Calculated properties

When Mn substituting for Ge (site 2 of 2) in Ge3N4 (P31c) (1 in 12) is calculated with optPBE-vdW, the net magnetic moment of the simulation cell (spin only) is 3 Bohr magnetons and the largest single-site spin moment (m_max) is 2.523 Bohr magnetons.
When Rh on the Pb site (RhPb) (6-fold site) in trilead tetraoxide (Pb₃O₄) (P4₂/mbc) (1-in-12 replacement) is calculated with DFT-r2SCAN, the net magnetic moment of the simulation cell (spin only) is 1 Bohr magnetons and the largest single-site spin moment (m_max) is 0.532 Bohr magnetons.
We ran DFT-r2SCAN on a neutral missing C atom (VC) in a sheet of NiCuC₄N₄ (supercell of 20 atoms) and found that its net magnetic moment of the simulation cell (spin only) is 4 Bohr magnetons and its largest single-site spin moment (m_max) is 1.128 Bohr magnetons.
When Ge on the Al site (GeAl) (site 4 of 6) in Al₆P₃AsSb₂ (P3m1) (1-in-18 replacement) is calculated with DFT-HSE06 (remark: doubtful), the net magnetic moment of the simulation cell (spin only) is 1 Bohr magnetons.
We ran DFT-r2SCAN on Cl on the Se site (ClSe) in AgAlSnSe₄ (silver aluminum tin selenide) (I4̄) (1-in-20 replacement) and found that its net magnetic moment of the simulation cell (spin only) is 1 Bohr magnetons and its largest single-site spin moment (m_max) is 0.210 Bohr magnetons.
We ran DFT-r2SCAN on Zr substituting for V in Cu3V2O8 (P-1) (1 in 4) (remark: doubtful: two programs disagree under PBEsol) and found that its net magnetic moment of the simulation cell (spin only) is 5 Bohr magnetons.
We ran AM05 on a neutral missing Al atom (VAl) (next to 1 P and 3 Sb) in InAl₃P₃Sb (R3m) (supercell of 32 atoms) (remark: doubtful) and found that its net magnetic moment of the simulation cell (spin only) is 1.074 Bohr magnetons.
When P substituting for S (site 2 of 3) in Ga6Al2Se5S3 (P3m1) (1 in 9) is calculated with vdW-DF, the net magnetic moment of the simulation cell (spin only) is 1 Bohr magnetons and the largest single-site spin moment (m_max) is 0.456 Bohr magnetons.
We ran rVV10 on Ga on the Cu site (GaCu) in orthorhombic copper metagermanate (1-in-6 replacement) (remark: not the ground state; doubtful: two programs disagree under rVV10) and found that its net magnetic moment of the simulation cell (spin only) is 4.056 Bohr magnetons and its largest single-site spin moment (m_max) is 0.573 Bohr magnetons.
When Bi on the Se site (BiSe) in a sheet of MgPSe₃ (1-in-24 replacement) is calculated with SCAN+rVV10, the net magnetic moment of the simulation cell (spin only) is 1 Bohr magnetons and the largest single-site spin moment (m_max) is 0.341 Bohr magnetons.
When a neutral C vacancy (site 2 of 4) in Ta6NbVC4 (P3m1) (48-atom cell) is calculated with DFT-r2SCAN (remark: doubtful: the moment doesn't fit the electron count, so bands are partly filled on this k-mesh), the net magnetic moment of the simulation cell (spin only) is 1.521 Bohr magnetons and the largest single-site spin moment (m_max) is 0.578 Bohr magnetons.
When Sb on the Se site (SbSe) (site 4 of 5) in WMo₃S₃Se₅ (Pm) (1-in-10 replacement) is calculated with DD-r2SCANH (remark: doubtful), the net magnetic moment of the simulation cell (spin only) is 0.250 Bohr magnetons and the largest single-site spin moment (m_max) is 0.076 Bohr magnetons.
When As substituting for Te in KTlTe2 (I4/mcm) (1 in 16) is calculated with DFT-r2SCAN, the net magnetic moment of the simulation cell (spin only) is 1 Bohr magnetons and the largest single-site spin moment (m_max) is 0.517 Bohr magnetons.
When Ca on the Lu site (CaLu) in lutetium dititanate (Lu₂Ti₂O₇) (C2/m) (1-in-6 replacement) is calculated with AM05 (remark: doubtful: the moment doesn't fit the electron count, so bands are partly filled on this k-mesh), the net magnetic moment of the simulation cell (spin only) is 0.577 Bohr magnetons and the largest single-site spin moment (m_max) is 0.060 Bohr magnetons.
When Mo on the vanadium site (Mo_V) (site 1 of 4) in V₂O₃F₃ (P1) (1-in-12 replacement) is calculated with DFT-PBEsol, the net magnetic moment of the simulation cell (spin only) is 7 Bohr magnetons and the largest single-site spin moment (m_max) is 0.698 Bohr magnetons.
We ran TASK on Pb on the Tl site (PbTl) in NaTlO (sodium thallium oxide) (Pmmn) (1-in-8 replacement) and found that its net magnetic moment of the simulation cell (spin only) is 1 Bohr magnetons and its largest single-site spin moment (m_max) is 0.196 Bohr magnetons.